Q: What does GGA-PBEsol give for wz-GaN:Ca,Sn with 4.17% Ca and 4.17% Sn as percentages of all cation sites (fully relaxed, single Ga<sub>44</sub>Ca<sub>2</sub>Sn<sub>2</sub>N<sub>48</sub> SQS) (remark: the same calculation in r2SCAN+rVV10 missed its lab check)?
A: The ε∞ (E ⊥ c) is 6.04 and the high-frequency dielectric constant parallel to the c axis is 6.22.

Task: estimate the GGA-PBEsol result for wz-AlN:Sr,Ge with 25% Sr and 25% Ge as percentages of all cation sites (fully relaxed, single Al<sub>24</sub>Sr<sub>12</sub>Ge<sub>12</sub>N<sub>48</sub> SQS) (remark: the same calculation in r2SCAN+rVV10 missed its lab check).
Answer: ε∞ (E ⊥ c) 5.70 and high-frequency dielectric constant parallel to the c axis 5.80

Task: estimate the GGA-PBEsol result for wz-AlN:Ga,Gd with 4.17% Ga and 4.17% Gd as percentages of all cation sites (fully relaxed, single Al<sub>44</sub>Ga<sub>2</sub>Gd<sub>2</sub>N<sub>48</sub> SQS) (remark: the same calculation in r2SCAN+rVV10 missed its lab check).
Answer: ε∞ (E ⊥ c) 4.79 and high-frequency dielectric constant parallel to the c axis 4.98